Crystal  Symmetry  Functional  Bulk modulus [GPa]
AgCu2PTe4  I-42m, no. 121  WC  60